{"compound": "amorphous HfO2 capacitor with TiN(001) electrodes", "system": "Hf atom (bonded to 6 O at 1.95 to 2.50 Å and 1 N at 2.31 Å; bonded to the added O; 2.4 Å into the amorphous HfO2 from the electrode's outer plane) at interstitial O (1.9 Å into the amorphous HfO2 from the electrode's outer plane) in a stack", "method": "r2SCAN ΔSCF", "remark": "atoms' shifts narrowly missed their lab check; one small model of the interface; the stack has a lower, rebuilt form; includes a wider rearrangement of the stack; atoms move off their sites; a final state screened by an electron from the metal, up to 1 eV under the poorly screened one; the oxide's binding energies are probably too high", "Hf 4f chemical shift with respect to HfF4 vapour (solid's binding energy from the Fermi level, vapour's from the vacuum level) [eV]": -8.32}